Simulation summary

We ran HISS on Ga_Hf point defect close to the interface of amorphous HfO<sub>2</sub> on amorphous In<sub>3</sub>GaZn<sub>2</sub>O<sub>8</sub> (distance to interface 2 = 1.2 Å, in a-HfO<sub>2</sub>, O coordination number 6) (remark: one site in one model; shallow levels aren't counted) and found that its stable charge state at the VBM of amorphous In<sub>3</sub>GaZn<sub>2</sub>O<sub>8</sub> is 1 e and its defect charge state with the Fermi level at the conduction band edge of amorphous In<sub>3</sub>GaZn<sub>2</sub>O<sub>8</sub> is -1 e.